First-principles data

clean Al(111) surface, N atom (bonded to 3 Al of the surface) of reacted NO (split into N (on Al) and O (on Al)), 0.91 nm⁻² coverage by RPBE ΔSCF on r2SCAN+rVV10 geometries (remark: not checked against measurements; other products may be lower) → XPS chemical shift of N 1s vs. N bonded to 3 H in NH3(g) (adsorbate-free surface work function added) -5.95 eV
unpassivated clean AlAs(110) surface, reaction Ga(C2H5)3(g) → Ga(C2H5)2* + C2H5* (dissociative adsorption; Ga(C2H5)2 goes to the As atom and C2H5 to the Al atom) at two bonded surface atoms (bare Al and bare As), 1.36 nm² supercell by r2SCAN+rVV10 → r(Ga-As), bond formed, in the product geometry 2.41 angstrom, r(C-Al), bond formed, in the product geometry 1.98 angstrom
HfO2 with the monoclinic P21/c structure and dual cation substitution by Mg (3.12%) and W (3.12%), unstressed, disorder represented by a single Hf30MgWO64 quasirandom cell by HSE06 (remark: not checked against measurements) → tr(ε∞)/3 4.30
the intermediate in the aqueous cleavage of the Si-O bond of Si(OH)3-OH by HF2⁻, 2 further explicit waters, etchant at 1 mol/L, associative path; at this point: adduct by ωB97M-V/SMD//B3LYP-D4 → Si-O Wiberg bond order (bond to the leaving group) 0.52, IAO partial charge of the central Si 1.91 e, IAO charge on the leaving O -0.85 e, WBI(Si–F, new bond) 0.47
AlN(0001) having three Al–OH and one Al–H2O per four top-layer Al atoms, with 9.0 Al–OH per nm² then converted to Al–Br, 1.00 nm² supercell by RPBE//r2SCAN+rVV10 (remark: a rebuilt layer, which a real surface needn't reach; the polar slab has an unscreened field; the starting surface has a lower form) → shift of the vacuum level from the unmodified surface, relative to the potential deep in the slab 1.79 eV
titanium (Ti) [No. 194], diffusion of interstitial helium, in the direction of most rapid transport, [001] by RPBE + harmonic transition-state theory on rescaled r2SCAN geometries and vibrations (remark: not checked against measurements) → log10 of the diffusion coefficient in m²/s at 100 °C -9.1, log10 of the diffusion coefficient in m²/s at 400 °C -7.4, log10 of the diffusion coefficient in m²/s at 800 °C -6.6, diffusion activation energy Q (from the slope of the Arrhenius plot at 400 °C) 0.28 eV, common logarithm of the diffusion frequency factor D₀ in m²/s at 400 °C -5.3
HfO2/SiO2/(110) Si heterostructure, O vacancy (charge +1; spin moment 1 μB; 4.8 Å into the amorphous HfO2 from the SiO2/HfO2 interface nearest the channel's upper face; nearest its centre are Hf at 2.0 Å, Hf at 2.2 Å and O at 2.3 Å) in a stack by PBEsol on HSE06 geometries (remark: atoms' shifts narrowly missed their lab check; one small model of the interface) → defect-induced initial-state Hf 4f CLS of a single atom at 3.4 Å from the centre of the defect 0.05 eV, defect-induced initial-state O 1s CLS of a single atom at 3.4 Å from the centre of the defect -0.56 eV, defect-induced initial-state O 1s CLS of a single atom at 3.5 Å from the centre of the defect 0.26 eV, defect-induced initial-state O 1s CLS of a single atom at 3.7 Å from the centre of the defect -0.34 eV
Zn2SnO4 (P4122) with In on 12.5% of the Zn sites (3.1×10²¹ cm⁻³), periodic array of neutral dopants, site beside 4 O, at the undoped r2SCAN lattice, site symmetry 2, no spin-orbit coupling by LAK on r2SCAN geometries (remark: the same calculation in HSE06 missed its lab check; another form is close in energy, and other methods may prefer it) → electron Drude effective mass 0.575 m_0, bare plasma frequency ωp 2.72 eV